trigonal NbV₂Se₄Te₂ (P3m1, No. 156) (FM spin arrangement) was studied in r2SCAN+D3(BJ), where its electronic density of states near the Fermi level (within about 0.2 eV) equals 0.382 states/eV per atom, its spin polarization near the Fermi level equals 15.47 % and its largest atomic spin magnetic moment equals 1.158 Bohr magnetons.